Simulation summary

ZnInGaO4 in R3m, Li on Zn's site, ordered model, charge -1, no free-carrier scattering, 1e20 defects/cm³ by HSE06 (partly with r2SCAN force constants) + T-matrix and Boltzmann transport (remark: the same calculation in r2SCAN missed its lab check on dopants that give free carriers; the defect's scattering is probably a little low; the real, disordered material conducts heat much less well) → average inverse relaxation time for phonon-defect scattering at 0.5 THz (force-constant change ΔK only) 0.0020 ns⁻¹, average inverse relaxation time for phonon-defect scattering at 1 THz (force-constant change ΔK only) 0.040 ns⁻¹
β-Ga$_2$O$_3$, substitutional sulfur on the oxygen site, threefold-coordinated O site with two octahedral Ga neighbors, charge state +2, S relaxed off-site, no free-carrier scattering, 1×10²⁰ defects/cm³ by HSE06 (partly with r2SCAN force constants) + T-matrix and Boltzmann transport (remark: the same calculation in r2SCAN missed its lab check on dopants that give free carriers; the defect's scattering is probably a little low; the longest shear waves are probably too slow) → average inverse relaxation time for phonon-defect scattering at 1 THz (force-constant change ΔK only) 0.86 ns⁻¹
zinc-blende GaSb in F-43m, Sn on Sb's site, charge -1, no free-carrier scattering, 1e20 defects/cm³ by r2SCAN + T-matrix and Boltzmann transport (remark: this method missed its lab check on dopants that give free carriers; the defect's scattering is probably a little low) → average inverse relaxation time for phonon-defect scattering at 0.5 THz (force-constant change ΔK only) 0.0057 ns⁻¹, average inverse relaxation time for phonon-defect scattering at 1 THz (force-constant change ΔK only) 0.16 ns⁻¹, average inverse relaxation time for phonon-defect scattering at 1.5 THz (force-constant change ΔK only) 6.9 ns⁻¹, average inverse relaxation time for phonon-defect scattering at 2 THz (force-constant change ΔK only) 11 ns⁻¹, average inverse relaxation time for phonon-defect scattering at 3 THz (force-constant change ΔK only) 0.25 ns⁻¹
BN in F-43m, Zr on B's site, neutral, 1 unpaired electron, 1e20 defects/cm³ by PBEsol (partly with r2SCAN force constants) + T-matrix and Boltzmann transport (remark: the same calculation in r2SCAN missed its lab check; leaves out scattering by the defect's spin or reorientation; from a small supercell, whose images affect the defect strongly; the force constants are rough; sensitive to a small gap between the defect's levels) → average inverse relaxation time for phonon-defect scattering at 3 THz (force-constant change ΔK only) 1.9 ns⁻¹, average inverse relaxation time for phonon-defect scattering at 4 THz (force-constant change ΔK only) 9.0 ns⁻¹, average inverse relaxation time for phonon-defect scattering at 6 THz (force-constant change ΔK only) 260 ns⁻¹, average inverse relaxation time for phonon-defect scattering at 8 THz (force-constant change ΔK only) 220 ns⁻¹, average inverse relaxation time for phonon-defect scattering at 12 THz (force-constant change ΔK only) 190 ns⁻¹, average inverse relaxation time for phonon-defect scattering at 16 THz (force-constant change ΔK only) 150 ns⁻¹